Computed values

r2SCAN+rVV10 gives a single Co adatom on a single pseudomorphic layer of Pd on Cu(111) (remark: this method missed its lab check on metal adatoms; a lower site may have been missed; the added element's arrangement is assumed; one such structure, met by chance) an adsorption energy from the free atom, once it has entered or rearranged the surface of -3.608 eV.